Simulation summary

Compound  System  Theory  Remark  Lowest-energy removal cost among the sites examined, any ligands taken off the surface [eV]
14.9 HCl nm⁻² on initially bare 4H-SiC(11-20)  removal of one surface atom as CCl4(g), simulation cell with a 1.07 nm² cross-section parallel to the surface  HSE06//r2SCAN+rVV10  not checked against measurements; a rebuilt layer, which a real surface needn't reach; an upper bound  7.26
diamond(100)-(2×1), with one H on each dimer atom, after replacing 15.8 H per nm² by Br  removal of one surface atom as CBr4(g), simulation cell with a 1.01 nm² cross-section parallel to the surface  rev-vdW-DF2//r2SCAN+rVV10  not checked against measurements; a rebuilt layer, which a real surface needn't reach; an upper bound  2.63
rearranged form of hydroxylated tetragonal SrTiO3(001), SrO-ended, with OH that bridge two Sr and lattice OH, after adsorbing 0.8 HCl per nm²  removal of one surface atom as H2O(g), 1.21 nm² cell  r2SCAN+rVV10  not checked against measurements; a rebuilt layer, which a real surface needn't reach; an upper bound  1.00